Computed values

crystal  symmetry  system  functional  remark  E_f [eV]
ordered PbSe0.5Te0.5  P4mm, tetragonal  neutral vacancy on the Pb sublattice (next to 2 Se and 4 Te), 32-atom cell, from the pure elements  PET-OMAD-S (machine-learned potential)  -  1.56
HfSiO4  F-43m, cubic  neutral vacancy on the O sublattice, 24-atom cell, from the pure elements  MACE-MPA-0 (machine-learned potential)  -  5.75
WZrS3Se  P3m1, trigonal  neutral S antisite on the Se site, 24-atom cell, from the pure elements  PET-OMAD-S (machine-learned potential)  doubtful: it includes the strain energy of another functional's geometry  -0.26
In3GaAl2N6  P3m1, trigonal  neutral Al antisite on the In site (site 3 of 3), 36-atom cell, from the pure elements  LDA  doubtful: it includes the strain energy of another functional's geometry  -3.09
SnGeSi2O8  C2  neutral Ge-on-Si antisite, 24-atom cell, from the pure elements  PBEsol  -  3.53
Ti3V2Si3  P63/mcm  neutral Ti-on-V antisite, 32-atom cell, from the pure elements  MACE-MPA-0 (machine-learned potential)  -  -0.11
ordered AlP0.25As0.5Sb0.25  P3m1, trigonal  neutral vacancy on the As sublattice (site 1 of 2), 32-atom cell, from the pure elements  PBE+D3(BJ)  doubtful: it includes the strain energy of another functional's geometry  3.52
hexagonal WSi2  P6222  neutral Si vacancy, 27-atom cell, W-rich  PBEsol  -  0.80
ordered Sn1.5Ge0.5SiN4  Pm, monoclinic  neutral Si antisite on the Sn site (site 2 of 3), 28-atom cell, from the pure elements  PBE  doubtful: it includes the strain energy of another functional's geometry  -2.97
PbAl2SnO6  R3, rhombohedral  neutral vacancy on the Al sublattice (site 2 of 2), 40-atom cell, from the pure elements  PBE  doubtful  6.73
spinel CdIn2O4  Fd-3m, cubic  neutral H interstitial, 28-atom cell, from the pure elements  PET-OMat-S (machine-learned potential)  -  0.50
W4Mo3  I4/mmm, tetragonal  neutral vacancy on the W sublattice (next to 4 Mo and 4 W), 35-atom cell, W-rich  PET-OMAD-S (machine-learned potential)  -  3.28
3R-WS2  R3m, rhombohedral  neutral vacancy on the S sublattice (site 2 of 2), 36-atom cell, W-rich  PBE+D3(BJ)  -  1.86
ferroelectric LiTaO3  R3c  neutral Li vacancy, 40-atom cell, from the pure elements  optB88-vdW  doubtful: it includes the strain energy of another functional's geometry  5.33
Na3AlGeSe  Cc, monoclinic  neutral vacancy on the Al sublattice, 24-atom cell, from the pure elements  MACE-MPA-0 (machine-learned potential)  -  0.55
ordered MnGa0.5Al0.5Sn  P4mm, tetragonal  neutral vacancy on the Ga sublattice, 24-atom cell, from the pure elements  SevenNet-l3i5 (machine-learned potential)  -  1.03